Formula & Space group & Functional & Result \\
\hline
Cs2SnPo3 & C2/m & r2SCAN+rVV10 & first-neighbor distance r(Sn–Po) 2.79 Å; first-neighbor distance r(Cs–Po) 3.78 Å \\
C14 Laves phase Cu$_{3}$Mg$_{2}$Si & - & r2SCAN meta-GGA & first-neighbor distance r(Cu–Si) 2.44 Å; first-neighbor distance r(Mg–Cu) 2.81 Å \\
Al$_{2}$P$_{2}$Sr & P6$_{3}$/mmc, no. 194 & r2SCAN meta-GGA & first-neighbor distance r(Al–P) 2.45 Å; first-neighbor distance r(Sr–P) 3.06 Å \\
Rb2LiCmI6 & Fm-3m & r2SCAN+rVV10 & first-neighbor distance r(Li–I) 2.91 Å; Cm–I nearest-neighbor distance 3.04 Å; first-neighbor distance r(Rb–I) 4.20 Å \\